DFT-HSE06 gives K2HfI2Br4 [I4/mmm] a computed VBM–CBM gap of 3.7 eV.